Q: What does r2SCAN give for the (103) surface of SrMn2As2 (space group I4/mmm)?
A: The surface formation energy is 0.64 J m⁻².

Task: estimate the r2SCAN result for a (010)-oriented surface of RbF (space group No. 63).
Answer: valence band maximum below the vacuum level 5.66 eV